Calculations on the (100) surface of Hg5Se2Te3 (C2) (10.3 Å film) with DFT-PBE (remark: doubtful: the cells may differ in a second way, such as a distortion that only some of them made, so their differences needn't come from the stated change) yield a conduction band minimum below the vacuum level of 4.3 eV. With DFT-PBE, we obtain for an ordered AlAs$_{0.5}$Sb$_{0.5}$(11-20) slab (R3m) (12.7 Å slab) a conduction band minimum below the vacuum level of 4.2 eV. With DFT-PBEsol, we obtain for a HgZnSSe(11-20) slab (R3m) (12.2 Å slab) a conduction band minimum below the vacuum level of 4.7 eV. Calculations on the (100) surface of In2AlSb3 (I-4m2) (6.9 Å film) with DFT (LDA) yield a conduction band minimum below the vacuum level of 4.6 eV. Calculations on a two-dimensional structure of gallium telluride with DFT-PBEsol yield a conduction band minimum below the vacuum level of 3.8 eV. Calculations on a (010) slab of scotlandite (lead sulfite) (5.3 Å slab) with DFT-PBEsol yield a conduction band minimum below the vacuum level of 2.9 eV. Calculations on a cesium hexafluorobromate(11-20) slab (R-3) (4.0 Å slab) with HSE06@PBE yield a conduction band minimum below the vacuum level of 4.0 eV. With DFT (LDA), we obtain for a potassium yttrium tetrafluoride(11-20) slab (R-3m) (7.9 Å slab) a conduction band minimum below the vacuum level of 1.0 eV. Measurements on SiC (6H, P63mc) find an electron affinity of 3.8 eV. With DFT (LDA), we obtain for a two-dimensional structure of silicon carbide (P-6m2) (1-layer-thick film) a conduction band minimum below the vacuum level of 2.8 eV. With DFT-r2SCAN, we obtain for an ordered Ga$_{0.5}$Al$_{0.5}$P(11-20) slab (P3m1) (7.6 Å slab) a conduction band minimum below the vacuum level of 3.7 eV. With HSE06@PBE, we obtain for the (11-20) surface of MgZnSSe (P3m1) (10.1 Å film) a conduction band minimum below the vacuum level of 3.3 eV. With PBE+D3, we obtain for a sheet of SnSSe (Cm) (2 layers) (remark: doubtful) a conduction band minimum below the vacuum level of 5.2 eV.